Computed values

reaction Al(CH3)* → Al* + CH3* on Al-terminated Al3Ta(110) precovered with 17.2 Al per nm², simulation cell of 1.4 nm² in the surface plane by rev-vdW-DF2 (remark: this method missed its lab check on clean surfaces' barriers; the surface itself rearranges; the saddle has no imaginary mode on a rigid slab) → reverse activation barrier from the separately adsorbed products 0.25 eV
the reaction Si3H8* → SiH3SiH2SiH2* + H* on Ru/Si-terminated CsCl-type RuSi(110) precovered with 2.1 tmm per nm², 0.97 nm² cell, tmm: trimethylenemethane by r2SCAN+rVV10//rev-vdW-DF2 (remark: the same calculation in rev-vdW-DF2 missed its lab check on clean surfaces' barriers; the surface itself rearranges; an adsorbate has partly split) → reverse activation barrier from the separately adsorbed products 1.37 eV
RhCl(CO)* → RhCl* + CO* on MnP-type RhSi(011) (axes b < a < c), Si termination, 15.2 Si per nm² precoverage, simulation cell of 1.58 nm² in the surface plane by optB88-vdW//rev-vdW-DF2 (remark: the same calculation in rev-vdW-DF2 missed its lab check on clean surfaces' barriers; the surface itself rearranges; the barrier may be too high, as the path starts above the reactants' lowest state) → reverse activation barrier from the separately adsorbed products 0.85 eV
surface reaction SiH2Cl2_ad → SiH2Cl_ad + Cl_ad on Si-terminated Mo3Si(110) in the presence of 5.9 coadsorbed I per nm², simulation cell of 1.35 nm² in the surface plane by r2SCAN+rVV10//rev-vdW-DF2 (remark: the same calculation in rev-vdW-DF2 missed its lab check on clean surfaces' barriers; the saddle has no imaginary mode on a rigid slab; the layer rearranges into a higher form than its reference, and a lower one may exist; DFT didn't follow the whole path) → reverse activation barrier from the separately adsorbed products 0.58 eV
H loss from adsorbed NH3 to give NH2* and H* on Ir(111) after preadsorption of 1.9 C5H5 per nm², simulation cell of 1.61 nm² in the surface plane by optB88-vdW//rev-vdW-DF2 (remark: the same calculation in rev-vdW-DF2 missed its lab check on clean surfaces' barriers; the layer rearranges into a lower form than its reference; the layer has a lower arrangement that the search missed) → reverse activation barrier from the separately adsorbed products 0.90 eV
the reaction Si2H6* + Cl* → SiH3SiH2* + HCl* on Si-terminated TaSi2(10-12) precovered with 9.2 Cl per nm², 1.53 nm² cell by optB88-vdW//rev-vdW-DF2 (remark: the same calculation in rev-vdW-DF2 missed its lab check on clean surfaces' barriers; the surface itself rearranges; the layer rearranges into a higher form than its reference, and a lower one may exist; the layer has a lower arrangement that the search missed; the barrier may be too high, as the path starts above the reactants' lowest state; may include a further rebuilding of the surface; the layer is metastable) → reverse activation barrier from the separately adsorbed products 2.12 eV
ALD surface step H2O* + I* → HI* + OH* on Mo(321) with 6.3 nm⁻² of preadsorbed I, simulation cell of 1.11 nm² in the surface plane by optB88-vdW//rev-vdW-DF2 (remark: the same calculation in rev-vdW-DF2 missed its lab check on clean surfaces' barriers; an adsorbed state may be short-lived) → reverse activation barrier from the separately adsorbed products 0.82 eV
SiH2Cl2* → SiHCl2* + H* on Co/Si-terminated CoSi(100) with 0.6 iPr-dad per nm², 1.56 nm² cell, iPr-dad: 1,4-diisopropyl-1,4-diazabutadiene by r2SCAN+rVV10//rev-vdW-DF2 (remark: the same calculation in rev-vdW-DF2 missed its lab check on clean surfaces' barriers; the slab's lower magnetic state isn't used) → reverse activation barrier from the separately adsorbed products 0.59 eV, apparent activation energy relative to the gas-phase reactant -1.80 eV